Relaxed structures from a DFT study of N on O's site next to Zr on La's site in La2O3 (P-3m1)

They can include metastable forms and reference structures, such as a clean host or a free molecule. Learned potentials proposed many of the starting structures, and made any amorphous part.

A periodic cell (La47NO71Zr, charge +3, net moment 1 μB), relaxed in HSE06:
120
Lattice="0 13.5758 0 11.757 -6.7879 0 0 -6.7879 -12.2783" pbc="T T T"
O 9.767 -7.81 -11.454
O 3.939 -4.559 -11.392
O 1.949 -1.156 -11.389
O 5.851 -1.179 -11.379
O 9.815 -1.103 -11.375
O 0.029 2.297 -11.407
O 3.891 2.268 -11.396
O 1.963 5.657 -11.404
O 6.069 -7.989 -11.284
O 0.007 -4.501 -11.335
O 7.822 -4.513 -11.336
La 11.706 -9.011 -10.755
Zr 8.034 -8.721 -10.766
La 3.892 4.556 -10.767
La 1.962 -5.655 -10.734
La 5.874 -5.686 -10.729
La 9.84 -5.581 -10.747
La 3.891 -2.307 -10.745
La 7.848 -2.231 -10.736
La 1.949 1.117 -10.746
La 0.009 4.546 -10.749
La 5.745 1.024 -10.64
La 9.866 1.117 -10.644
N 6.732 3.27 -9.87
O 9.426 -9.96 -9.701
O 7.956 -7.105 -9.439
O 7.848 0.153 -9.357
O 11.732 -6.793 -9.258
O 11.718 0.066 -9.274
O 3.955 -6.866 -9.242
O 2.003 -3.447 -9.164
O 9.814 -3.352 -9.204
O 3.92 0.015 -9.243
O 5.592 3.304 -9.157
O 1.988 3.405 -9.169
O 5.86 -3.386 -9.143
La 9.758 -7.916 -7.711
La 3.972 -4.502 -7.698
La 11.734 -4.506 -7.708
La 7.838 -4.402 -7.695
La 1.902 -1.161 -7.691
La 5.818 -1.134 -7.672
La 9.862 -1.112 -7.696
La 7.857 2.207 -7.665
La 2.039 5.61 -7.667
La 5.887 5.629 -7.678
La 0.167 8.991 -7.656
La 3.806 2.21 -7.623
O 11.687 -9.112 -7.12
O 5.954 -5.704 -7.116
O 9.741 -5.662 -7.118
O 7.849 -2.174 -7.091
O 5.857 1.152 -7.057
O 9.86 1.202 -7.114
O 3.878 -2.239 -7.021
O 1.89 1.09 -7.015
O 3.962 4.489 -6.994
O 7.823 4.46 -7.017
O 0.038 4.558 -7.046
O 2.045 7.877 -7.008
O 9.78 -7.917 -5.285
O 3.988 -4.507 -5.257
O 7.833 -4.461 -5.284
O 11.711 -4.502 -5.288
O 5.853 -1.127 -5.267
O 9.828 -1.09 -5.287
O 5.901 5.644 -5.254
O 1.887 -1.15 -5.234
O 3.867 2.233 -5.213
O 7.853 2.177 -5.212
O 2.017 5.65 -5.198
O 0.086 9.031 -5.245
La 9.787 -5.663 -4.653
La 11.701 -9.071 -4.597
La 5.909 -5.686 -4.641
La 3.878 -2.233 -4.572
La 7.85 -2.193 -4.63
La 1.888 1.129 -4.558
La 5.835 1.12 -4.577
La 9.871 1.151 -4.593
La 0.031 4.541 -4.589
La 3.958 4.496 -4.554
La 7.853 4.462 -4.587
La 2.05 7.919 -4.553
O 9.822 3.4 -3.159
O 3.883 -0.013 -3.078
O 11.729 -0.023 -3.057
O 5.895 3.347 -3.09
O 1.884 3.373 -3.057
O 7.857 6.881 -3.066
O 11.634 -6.694 -3.042
O 9.732 -3.357 -3.034
O 5.99 -3.338 -2.964
O 7.839 -0.194 -2.956
O 4.05 6.857 -3.034
O 2.031 10.179 -3.043
La 7.846 -4.501 -1.776
La 1.983 -1.13 -1.561
La 9.802 -1.111 -1.581
La 3.916 2.225 -1.551
La 0.032 9.069 -1.565
La 11.72 -4.514 -1.514
La 5.978 -1.206 -1.48
La 7.823 2.269 -1.527
La 1.948 5.634 -1.544
La 5.883 5.696 -1.524
La 9.796 5.73 -1.526
La 3.967 9.048 -1.514
O 11.737 -2.251 -0.867
O 3.96 -2.229 -0.862
O 1.932 1.136 -0.889
O 5.889 1.075 -0.861
O 9.801 1.188 -0.917
O 3.925 4.509 -0.926
O 7.852 4.535 -0.9
O 11.747 4.557 -0.925
O 1.982 7.903 -0.913
O 9.657 -5.563 -0.713
O 6.023 7.973 -0.735
O 7.933 -2.448 -0.53

A periodic cell (La47NO71Zr), relaxed in HSE06:
120
Lattice="0 13.5758 0 11.757 -6.7879 0 0 -6.7879 -12.2783" pbc="T T T"
O 5.846 -7.943 -11.427
O 9.798 -7.918 -11.389
O 0.036 -4.542 -11.421
O 3.881 -4.542 -11.421
O 7.839 -4.52 -11.387
O 11.751 -4.49 -11.42
O 9.828 -1.154 -11.427
O 1.958 -1.139 -11.394
O 5.876 -1.13 -11.389
O 3.923 2.298 -11.42
O 7.835 2.268 -11.387
N 1.958 5.653 -11.353
La 7.827 -9.042 -10.741
La 5.869 -5.663 -10.731
La 9.802 -5.651 -10.738
La 1.958 -5.644 -10.666
La 0.003 -2.272 -10.74
La 3.914 -2.272 -10.74
La 7.847 -2.255 -10.741
La 11.74 -2.273 -10.671
La 1.959 1.132 -10.729
La 5.871 1.137 -10.738
La 9.805 1.125 -10.731
La 3.934 4.516 -10.671
O 9.822 -10.195 -9.214
O 3.97 -6.769 -9.185
O 7.804 -6.795 -9.237
O 1.958 -3.389 -9.212
O 5.853 -3.407 -9.214
O 9.792 -3.387 -9.22
O 0.013 0.017 -9.227
O 3.905 0.017 -9.228
O 7.87 -0.008 -9.237
O 11.703 0.02 -9.184
O 1.959 3.33 -9.165
O 5.883 3.402 -9.218
La 9.807 -7.93 -7.685
La 3.934 -4.519 -7.672
La 7.843 -4.522 -7.686
La 1.959 -1.14 -7.672
La 5.869 -1.142 -7.685
La 9.793 -1.119 -7.686
La 0.02 2.248 -7.671
La 3.897 2.248 -7.671
La 7.832 2.266 -7.686
La 11.741 2.27 -7.672
La 1.959 5.654 -7.672
La 5.882 5.668 -7.686
O 5.896 -5.655 -7.014
O 9.794 -5.665 -7.047
O 0.007 -2.253 -7.016
O 3.912 -2.253 -7.017
O 7.837 -2.263 -7.038
O 11.755 -2.259 -7.04
O 1.959 1.1 -6.991
O 5.881 1.123 -7.047
O 9.779 1.133 -7.014
O 3.92 4.529 -7.04
O 7.839 4.525 -7.038
O 1.959 7.915 -7.049
O 9.793 -7.943 -5.262
O 3.942 -4.52 -5.254
O 5.882 -1.156 -5.262
O 0.018 2.276 -5.254
O 3.9 2.276 -5.254
O 11.734 2.268 -5.254
O 7.824 -4.508 -5.23
O 1.959 -1.143 -5.197
O 9.797 -1.131 -5.232
O 7.85 2.28 -5.23
O 1.959 5.629 -5.236
O 5.878 5.656 -5.232
La 5.878 -5.653 -4.585
La 9.813 -5.669 -4.589
La 7.832 -2.256 -4.592
La 11.751 -2.273 -4.591
La 5.862 1.119 -4.589
La 9.797 1.135 -4.585
La 3.924 4.516 -4.591
La 7.844 4.532 -4.592
La 1.959 7.937 -4.588
La 0.011 -2.256 -4.536
La 3.907 -2.256 -4.536
La 1.959 1.104 -4.529
O 11.588 -6.696 -3.146
O 7.812 -0.009 -3.055
O 4.088 0.092 -3.146
O 7.862 6.778 -3.056
O 1.959 9.975 -3.138
O 5.828 -3.363 -3.025
O 9.823 -3.404 -3.049
O 1.959 3.333 -3.018
O 5.851 3.383 -3.047
O 9.846 3.426 -3.026
O 0.003 6.809 -3.047
O 3.915 6.809 -3.048
La 11.743 -4.55 -1.574
La 5.862 -1.107 -1.576
La 9.799 -1.132 -1.552
La 3.931 2.238 -1.574
La 1.958 5.647 -1.55
La 5.875 5.656 -1.552
La 9.812 5.681 -1.576
La 0.03 9.048 -1.574
La 3.888 9.049 -1.574
La 7.832 -4.519 -1.546
La 7.841 2.268 -1.546
O 3.717 -2.149 -0.99
Zr 1.958 -1.134 -1.029
O 1.958 0.896 -0.991
O 0.199 11.426 -0.991
O 9.786 -5.65 -0.875
O 7.829 -2.254 -0.902
O 11.754 -2.276 -0.9
O 5.888 1.138 -0.874
O 9.804 1.137 -0.901
O 3.919 4.512 -0.899
O 7.846 4.534 -0.902
O 1.959 7.903 -0.871
O 5.87 7.925 -0.901

A periodic cell (La47NO71Zr, charge -2), relaxed in HSE06:
120
Lattice="0 13.5758 0 11.757 -6.7879 0 0 -6.7879 -12.2783" pbc="T T T"
O 11.591 -11.184 -11.419
O 5.933 -7.963 -11.38
O 9.78 -7.885 -11.427
O 7.822 -4.552 -11.408
O 3.927 -4.532 -11.357
O 1.966 -1.096 -11.399
O 5.849 -1.146 -11.409
O 9.614 -1.058 -11.434
O 3.977 2.238 -11.361
O 0.002 2.275 -11.382
O 8.086 2.112 -11.29
O 2.05 5.62 -11.32
Zr 10.207 0.894 -11.026
La 1.813 -5.663 -10.788
La 11.706 -2.124 -10.802
La 7.928 -9.158 -10.723
La 11.743 -8.976 -10.73
La 5.868 -5.694 -10.728
La 9.805 -5.628 -10.738
La 3.889 -2.273 -10.73
La 7.782 -2.289 -10.73
La 6.009 1.1 -10.711
La 1.973 1.165 -10.73
La 3.973 4.497 -10.724
N 11.421 0.19 -9.497
O 9.726 -3.36 -9.254
O 1.884 -3.34 -9.261
O 4.004 -6.841 -9.154
O 7.841 -6.766 -9.15
O 11.744 -6.749 -9.229
O 5.871 -3.415 -9.206
O 3.899 -0.015 -9.154
O 5.988 3.34 -9.228
O 2.023 3.361 -9.159
O 9.818 -9.889 -9.086
O 7.616 -0.174 -9.086
La 9.736 -1.066 -7.771
La 11.671 2.293 -7.78
La 9.79 -7.904 -7.668
La 3.902 -4.551 -7.723
La 7.833 -4.52 -7.686
La 1.956 -1.131 -7.682
La 5.867 -1.142 -7.675
La 3.912 2.229 -7.696
La 0.009 2.304 -7.716
La 7.824 2.271 -7.705
La 2.013 5.629 -7.725
La 5.903 5.672 -7.685
O 11.748 -2.209 -7.109
O 1.911 7.909 -7.134
O 5.872 -5.651 -7.019
O 9.814 -5.595 -7.015
O 3.874 -2.307 -7.029
O 7.829 -2.286 -6.99
O 0.009 -2.231 -6.992
O 1.941 1.138 -7.023
O 5.874 1.139 -7
O 9.745 1.167 -6.999
O 3.945 4.503 -7.044
O 7.831 4.519 -6.977
O 3.894 -4.555 -5.287
O 9.794 -1.112 -5.259
O 0.011 2.305 -5.26
O 3.913 2.257 -5.256
O 11.745 2.262 -5.284
O 1.98 5.662 -5.304
O 9.798 -7.892 -5.194
O 7.829 -4.533 -5.228
O 1.967 -1.12 -5.236
O 5.858 -1.147 -5.219
O 7.812 2.264 -5.22
O 5.872 5.66 -5.237
La 5.865 -5.658 -4.584
La 9.805 -5.618 -4.592
La 0.01 -2.276 -4.591
La 3.892 -2.289 -4.574
La 7.851 -2.258 -4.597
La 11.753 -2.228 -4.626
La 1.959 1.139 -4.578
La 5.861 1.117 -4.583
La 9.788 1.153 -4.601
La 3.915 4.513 -4.596
La 7.841 4.528 -4.566
La 1.93 7.932 -4.642
O 5.813 -3.419 -3.063
O 9.798 -3.367 -3.12
O 0.052 0.029 -3.073
O 3.918 0.019 -3.074
O 7.832 -0.037 -3.056
O 2 3.442 -3.117
O 5.857 3.391 -3.065
O 9.803 3.358 -3.115
O 0.039 6.786 -3.108
O 3.936 6.793 -3.054
O 7.796 6.803 -3.072
O 1.962 10.134 -3.138
La 9.791 -1.147 -1.567
La 0.001 2.223 -1.551
La 7.844 2.254 -1.56
La 1.967 5.659 -1.567
La 5.885 5.658 -1.555
La 9.849 5.689 -1.559
La 0.013 9.02 -1.561
La 7.85 -4.558 -1.537
La 5.88 -1.159 -1.541
La 1.895 -1.061 -1.479
La 3.961 2.278 -1.544
La 3.939 9.049 -1.534
O 9.757 -5.625 -1
O 3.906 -2.262 -0.892
O 7.849 -2.315 -0.888
O 5.889 1.099 -0.893
O 9.801 1.126 -0.917
O 2.034 1.216 -0.913
O 11.755 4.436 -0.947
O 3.914 4.531 -0.888
O 7.833 4.504 -0.942
O 0.007 4.553 -0.93
O 1.981 7.93 -0.887
O 5.914 7.922 -0.857

A periodic cell (La47NO71Zr, charge +3, net moment 1 μB), relaxed in DD-r2SCAN (22.5% exact exchange):
120
Lattice="0 13.59 0 11.7693 -6.795 0 0 -6.795 -12.2225" pbc="T T T"
O 9.765 -7.822 -11.388
O 11.763 -11.303 -11.271
O 3.934 -4.564 -11.334
O 7.826 -4.519 -11.274
O 1.943 -1.155 -11.33
O 5.848 -1.175 -11.318
O 9.816 -1.098 -11.307
O 0.021 2.299 -11.348
O 3.892 2.27 -11.34
O 1.96 5.661 -11.346
O 6.071 -7.999 -11.222
La 11.718 -9.022 -10.69
Zr 8.033 -8.727 -10.715
La 1.958 -5.663 -10.677
La 5.874 -5.687 -10.667
La 9.844 -5.587 -10.686
La 3.886 -2.31 -10.686
La 7.845 -2.235 -10.674
La 1.944 1.121 -10.688
La 0.003 4.55 -10.687
La 3.887 4.556 -10.707
La 5.745 1.029 -10.587
La 9.861 1.124 -10.587
N 6.722 3.297 -9.82
O 9.421 -9.971 -9.637
O 7.952 -7.104 -9.386
O 7.838 0.157 -9.304
O 3.944 -6.864 -9.196
O 11.74 -6.799 -9.21
O 9.819 -3.359 -9.163
O 3.91 0.015 -9.19
O 11.733 0.057 -9.218
O 1.991 -3.443 -9.13
O 5.86 -3.394 -9.114
O 5.588 3.288 -9.097
O 1.981 3.404 -9.133
La 9.763 -7.928 -7.676
La 3.965 -4.512 -7.666
La 11.741 -4.514 -7.676
La 7.841 -4.418 -7.671
La 1.904 -1.16 -7.656
La 9.863 -1.113 -7.668
La 5.888 5.629 -7.655
La 5.82 -1.131 -7.645
La 3.804 2.213 -7.582
La 7.855 2.218 -7.625
La 2.027 5.622 -7.636
La 0.153 9.003 -7.624
O 11.697 -9.119 -7.085
O 5.951 -5.712 -7.092
O 9.746 -5.669 -7.087
O 7.85 -2.184 -7.069
O 9.858 1.205 -7.084
O 3.88 -2.246 -6.995
O 1.886 1.092 -6.977
O 5.856 1.152 -7.017
O 3.954 4.495 -6.965
O 7.824 4.47 -6.977
O 0.027 4.559 -7.016
O 2.032 7.89 -6.976
O 9.788 -7.925 -5.251
O 7.833 -4.471 -5.254
O 11.718 -4.509 -5.256
O 9.828 -1.091 -5.261
O 3.981 -4.517 -5.229
O 1.89 -1.15 -5.198
O 5.857 -1.129 -5.243
O 3.867 2.235 -5.169
O 7.855 2.187 -5.175
O 2.006 5.657 -5.169
O 5.896 5.651 -5.227
O 0.071 9.041 -5.21
La 11.713 -9.077 -4.563
La 5.904 -5.693 -4.617
La 9.791 -5.67 -4.625
La 7.851 -2.199 -4.611
La 9.867 1.15 -4.561
La 0.019 4.544 -4.561
La 7.851 4.479 -4.551
La 3.886 -2.241 -4.544
La 1.883 1.131 -4.525
La 5.841 1.117 -4.542
La 3.951 4.505 -4.524
La 2.036 7.927 -4.522
O 5.896 3.367 -3.058
O 9.82 3.41 -3.118
O 7.856 6.871 -3.053
O 11.647 -6.709 -3.025
O 9.742 -3.36 -3.024
O 5.975 -3.342 -2.963
O 7.839 -0.176 -2.953
O 3.908 -0.025 -3.046
O 11.734 -0.024 -3.04
O 1.877 3.379 -3.037
O 4.037 6.856 -3.018
O 2.02 10.19 -3.026
La 7.843 -4.505 -1.772
La 1.975 -1.132 -1.556
La 9.806 -1.114 -1.573
La 0.022 9.08 -1.56
La 11.724 -4.518 -1.507
La 5.965 -1.198 -1.478
La 3.916 2.229 -1.547
La 7.828 2.273 -1.523
La 1.944 5.642 -1.541
La 5.882 5.694 -1.52
La 9.797 5.729 -1.518
La 3.963 9.057 -1.512
O 11.74 -2.253 -0.859
O 3.956 -2.234 -0.857
O 1.926 1.138 -0.889
O 5.89 1.079 -0.855
O 9.805 1.182 -0.911
O 3.92 4.513 -0.92
O 7.853 4.54 -0.887
O 11.752 4.563 -0.916
O 1.977 7.913 -0.912
O 9.653 -5.565 -0.71
O 6.025 7.984 -0.737
O 7.934 -2.451 -0.529

A periodic cell (La47NO71Zr), relaxed in DD-r2SCAN (22.5% exact exchange):
120
Lattice="0 13.59 0 11.7693 -6.795 0 0 -6.795 -12.2225" pbc="T T T"
O 5.853 -7.951 -11.37
O 0.037 -4.546 -11.366
O 3.886 -4.546 -11.366
O 11.765 -4.493 -11.366
O 9.84 -1.156 -11.37
O 3.928 2.302 -11.366
O 9.809 -7.927 -11.332
O 7.847 -4.527 -11.331
O 1.962 -1.137 -11.338
O 5.884 -1.132 -11.332
O 7.846 2.268 -11.331
N 1.962 5.66 -11.323
La 7.837 -9.054 -10.685
La 5.875 -5.669 -10.678
La 9.814 -5.657 -10.682
La 0.004 -2.273 -10.685
La 3.919 -2.273 -10.685
La 7.855 -2.259 -10.685
La 1.962 1.136 -10.678
La 5.879 1.138 -10.682
La 9.817 1.126 -10.678
La 1.962 -5.656 -10.619
La 11.76 -2.271 -10.623
La 3.932 4.524 -10.623
O 9.83 -10.206 -9.174
O 7.816 -6.802 -9.191
O 1.962 -3.389 -9.169
O 5.863 -3.411 -9.174
O 9.801 -3.394 -9.172
O 0.011 0.019 -9.187
O 3.912 0.019 -9.187
O 7.876 -0.007 -9.191
O 5.892 3.401 -9.172
O 3.965 -6.779 -9.147
O 11.728 0.016 -9.147
O 1.962 3.347 -9.132
La 9.817 -7.938 -7.654
La 7.851 -4.529 -7.657
La 5.876 -1.143 -7.654
La 9.804 -1.124 -7.654
La 7.842 2.266 -7.658
La 5.889 5.671 -7.654
La 3.937 -4.52 -7.641
La 1.962 -1.138 -7.645
La 0.019 2.252 -7.64
La 3.905 2.252 -7.64
La 11.756 2.275 -7.641
La 1.962 5.662 -7.645
O 5.9 -5.662 -6.987
O 9.806 -5.671 -7.015
O 0.006 -2.255 -6.99
O 3.918 -2.255 -6.99
O 7.845 -2.266 -7.008
O 1.962 1.108 -6.968
O 5.887 1.124 -7.015
O 9.794 1.133 -6.987
O -0.001 4.534 -7.01
O 3.925 4.534 -7.011
O 7.849 4.529 -7.008
O 1.962 7.926 -7.018
O 9.805 -7.95 -5.228
O 3.944 -4.523 -5.222
O 7.835 -4.516 -5.203
O 5.888 -1.155 -5.228
O 1.962 -1.141 -5.186
O 9.807 -1.133 -5.203
O 0.016 2.277 -5.221
O 3.908 2.277 -5.221
O 7.858 2.279 -5.204
O 11.749 2.272 -5.221
O 1.962 5.64 -5.209
O 5.886 5.662 -5.203
La 5.884 -5.659 -4.557
La 9.822 -5.674 -4.563
La 7.84 -2.26 -4.562
La 11.766 -2.273 -4.562
La 5.871 1.121 -4.563
La 9.809 1.136 -4.557
La 3.927 4.521 -4.562
La 7.854 4.535 -4.562
La 1.962 7.945 -4.563
La 0.019 -2.253 -4.505
La 3.905 -2.253 -4.506
La 1.962 1.101 -4.5
O 11.63 -6.718 -3.127
O 4.063 0.076 -3.128
O 1.962 10.024 -3.123
O 5.845 -3.372 -3.01
O 9.829 -3.41 -3.036
O 7.823 -0.007 -3.041
O 1.962 3.35 -3.007
O 5.863 3.385 -3.035
O 9.848 3.423 -3.01
O 0.005 6.815 -3.037
O 3.919 6.815 -3.037
O 7.87 6.788 -3.041
La 11.759 -4.554 -1.571
La 5.868 -1.112 -1.572
La 3.933 2.241 -1.571
La 1.962 5.654 -1.551
La 9.824 5.683 -1.572
La 0.027 9.062 -1.571
La 3.896 9.062 -1.571
La 7.842 -4.525 -1.547
La 9.809 -1.133 -1.55
La 7.851 2.27 -1.547
La 5.883 5.662 -1.55
Zr 1.961 -1.134 -1.057
O 3.724 -2.151 -0.998
O 1.962 0.9 -1
O 0.199 11.438 -0.999
O 9.801 -5.658 -0.878
O 7.838 -2.257 -0.901
O 11.768 -2.277 -0.9
O 5.892 1.137 -0.878
O 9.817 1.137 -0.9
O 3.925 4.518 -0.9
O 7.855 4.538 -0.901
O 1.962 7.917 -0.877
O 5.876 7.932 -0.9

A periodic cell (La47NO71Zr, charge -2), relaxed in DD-r2SCAN (22.5% exact exchange):
120
Lattice="0 13.59 0 11.7693 -6.795 0 0 -6.795 -12.2225" pbc="T T T"
O 11.603 -11.194 -11.361
O 9.792 -7.894 -11.373
O 7.83 -4.552 -11.353
O 5.858 -1.141 -11.358
O 9.623 -1.057 -11.376
O 5.939 -7.964 -11.326
O 3.93 -4.53 -11.308
O 1.967 -1.095 -11.343
O 3.979 2.244 -11.308
O 0.001 2.277 -11.33
O 2.052 5.627 -11.271
O 8.097 2.117 -11.236
Zr 10.221 0.895 -10.975
La 7.934 -9.16 -10.673
La 11.756 -8.987 -10.678
La 1.823 -5.668 -10.737
La 5.872 -5.694 -10.678
La 9.812 -5.635 -10.686
La 3.897 -2.269 -10.678
La 7.791 -2.285 -10.68
La 11.722 -2.132 -10.749
La 6.012 1.106 -10.661
La 1.975 1.17 -10.678
La 3.975 4.507 -10.671
N 11.438 0.19 -9.442
O 11.756 -6.758 -9.184
O 5.874 -3.409 -9.17
O 9.745 -3.366 -9.21
O 1.896 -3.347 -9.216
O 5.982 3.354 -9.187
O 3.991 -6.833 -9.128
O 7.855 -6.779 -9.121
O 3.913 -0.009 -9.124
O 2.01 3.376 -9.132
O 9.826 -9.916 -9.042
O 7.638 -0.158 -9.043
La 3.902 -4.549 -7.699
La 7.842 -4.521 -7.659
La 1.955 -1.127 -7.655
La 9.748 -1.064 -7.738
La 3.922 2.238 -7.672
La 0.005 2.31 -7.691
La 7.844 2.27 -7.687
La 11.683 2.296 -7.746
La 2.005 5.643 -7.702
La 5.91 5.676 -7.662
La 9.801 -7.909 -7.638
La 5.872 -1.139 -7.646
O 11.759 -2.21 -7.076
O 1.914 7.922 -7.099
O 5.877 -5.655 -7.002
O 9.822 -5.601 -6.989
O 3.879 -2.301 -7.005
O 7.834 -2.288 -6.965
O 0.011 -2.23 -6.964
O 1.946 1.145 -7.003
O 5.882 1.146 -6.977
O 9.759 1.169 -6.959
O 3.945 4.516 -7.026
O 7.837 4.526 -6.956
O 3.9 -4.553 -5.262
O 1.98 5.671 -5.278
O 9.807 -7.9 -5.17
O 7.837 -4.537 -5.205
O 1.969 -1.115 -5.214
O 5.865 -1.141 -5.196
O 9.802 -1.113 -5.227
O 0.01 2.307 -5.235
O 3.919 2.266 -5.232
O 7.823 2.269 -5.195
O 11.759 2.269 -5.247
O 5.877 5.67 -5.216
La 5.871 -5.659 -4.565
La 9.815 -5.625 -4.564
La 0.01 -2.271 -4.563
La 3.897 -2.283 -4.551
La 7.854 -2.26 -4.571
La 11.765 -2.231 -4.601
La 1.962 1.144 -4.557
La 5.871 1.125 -4.562
La 9.798 1.154 -4.571
La 3.918 4.524 -4.576
La 1.937 7.941 -4.617
La 7.847 4.534 -4.544
O 5.829 -3.414 -3.057
O 9.809 -3.372 -3.102
O 0.046 0.026 -3.069
O 3.922 0.016 -3.063
O 1.997 3.444 -3.103
O 5.866 3.402 -3.058
O 9.809 3.37 -3.094
O 0.036 6.792 -3.09
O 3.935 6.806 -3.05
O 7.807 6.81 -3.062
O 1.972 10.158 -3.113
O 7.837 -0.029 -3.045
La 9.803 -1.146 -1.569
La 0.001 2.228 -1.551
La 7.853 2.26 -1.561
La 1.967 5.668 -1.566
La 5.892 5.669 -1.558
La 9.857 5.695 -1.559
La 0.011 9.032 -1.561
La 7.862 -4.558 -1.535
La 5.887 -1.154 -1.544
La 1.901 -1.066 -1.483
La 3.962 2.285 -1.547
La 3.941 9.063 -1.536
O 9.767 -5.63 -1.002
O 11.768 4.442 -0.951
O 3.914 -2.261 -0.895
O 7.857 -2.312 -0.89
O 5.894 1.106 -0.897
O 9.809 1.129 -0.92
O 2.038 1.216 -0.921
O 3.919 4.542 -0.893
O 7.839 4.513 -0.942
O 0.008 4.558 -0.93
O 1.983 7.941 -0.889
O 5.918 7.935 -0.862

A periodic cell (La47NO71Zr, charge +3, net moment 1 μB), relaxed in r2SCAN:
120
Lattice="0 13.632 0 11.8057 -6.816 0 0 -6.816 -12.2535" pbc="T T T"
O 9.8 -7.847 -11.417
O 3.947 -4.578 -11.362
O 1.948 -1.16 -11.359
O 0.022 2.305 -11.377
O 3.904 2.277 -11.371
O 1.965 5.678 -11.376
O 11.801 -11.339 -11.301
O 7.849 -4.532 -11.303
O 5.866 -1.176 -11.346
O 9.846 -1.102 -11.338
O 6.084 -8.026 -11.249
La 11.755 -9.05 -10.715
Zr 8.057 -8.759 -10.741
La 1.965 -5.682 -10.702
La 5.892 -5.708 -10.692
La 9.873 -5.605 -10.711
La 3.899 -2.316 -10.712
La 7.87 -2.24 -10.7
La 1.951 1.124 -10.714
La 0.001 4.564 -10.714
La 3.897 4.57 -10.735
La 5.768 1.038 -10.615
La 9.892 1.13 -10.613
N 6.745 3.323 -9.828
O 9.453 -10.01 -9.66
O 7.979 -7.122 -9.41
O 7.863 0.16 -9.331
O 3.953 -6.888 -9.223
O 11.778 -6.82 -9.232
O 1.998 -3.453 -9.151
O 9.851 -3.368 -9.187
O 3.92 0.016 -9.214
O 11.77 0.056 -9.243
O 1.988 3.414 -9.154
O 5.876 -3.402 -9.134
O 5.594 3.293 -9.111
La 9.794 -7.951 -7.695
La 3.978 -4.525 -7.688
La 11.777 -4.527 -7.698
La 7.863 -4.432 -7.694
La 1.908 -1.165 -7.677
La 5.837 -1.134 -7.668
La 9.895 -1.116 -7.688
La 2.034 5.639 -7.657
La 5.91 5.641 -7.679
La 3.813 2.218 -7.601
La 7.882 2.226 -7.647
La 0.153 9.032 -7.646
O 11.732 -9.148 -7.101
O 5.969 -5.734 -7.113
O 9.776 -5.685 -7.104
O 7.875 -2.19 -7.09
O 9.89 1.207 -7.099
O 3.891 -2.252 -7.012
O 1.888 1.094 -6.992
O 5.874 1.157 -7.034
O 3.966 4.51 -6.979
O 7.852 4.484 -6.99
O 0.028 4.574 -7.033
O 2.04 7.915 -6.994
O 9.819 -7.948 -5.263
O 7.856 -4.484 -5.27
O 11.754 -4.522 -5.268
O 5.875 -1.132 -5.257
O 9.859 -1.094 -5.274
O 3.996 -4.53 -5.242
O 1.895 -1.154 -5.209
O 3.876 2.241 -5.181
O 7.879 2.192 -5.188
O 2.013 5.675 -5.181
O 5.915 5.666 -5.241
O 0.073 9.069 -5.224
La 11.748 -9.107 -4.572
La 5.923 -5.714 -4.629
La 9.82 -5.685 -4.635
La 3.898 -2.247 -4.554
La 7.875 -2.205 -4.623
La 5.859 1.121 -4.552
La 9.898 1.154 -4.57
La 7.877 4.491 -4.559
La 0.019 4.558 -4.57
La 1.887 1.134 -4.533
La 3.965 4.519 -4.533
La 2.044 7.952 -4.532
O 3.92 -0.026 -3.055
O 5.915 3.373 -3.067
O 9.852 3.419 -3.132
O 7.88 6.893 -3.062
O 11.682 -6.728 -3.031
O 9.772 -3.37 -3.033
O 5.994 -3.349 -2.968
O 7.862 -0.178 -2.958
O 11.771 -0.024 -3.047
O 1.881 3.389 -3.043
O 4.054 6.877 -3.027
O 2.027 10.22 -3.033
La 7.868 -4.517 -1.777
La 1.981 -1.137 -1.564
La 9.836 -1.117 -1.579
La 3.928 2.236 -1.552
La 0.023 9.106 -1.565
La 11.76 -4.532 -1.513
La 5.983 -1.203 -1.486
La 7.851 2.279 -1.528
La 1.949 5.658 -1.547
La 5.901 5.714 -1.526
La 9.827 5.749 -1.525
La 3.976 9.085 -1.52
O 11.776 -2.261 -0.862
O 3.967 -2.241 -0.86
O 1.934 1.14 -0.892
O 5.908 1.081 -0.856
O 9.834 1.187 -0.914
O 3.933 4.527 -0.923
O 7.878 4.554 -0.891
O 11.787 4.576 -0.92
O 1.984 7.936 -0.915
O 9.683 -5.581 -0.713
O 6.044 8.01 -0.739
O 7.959 -2.457 -0.535
